BeMgZn$_{2}$S$_{4}$ in P-42m by PBEsol+D3 (remark: doubtful: it includes the strain energy of another functional's geometry) → mixing enthalpy with respect to P-43m BeZn$_{3}$S$_{4}$ and P-43m BeMg$_{3}$S$_{4}$ 14.48 meV atom⁻¹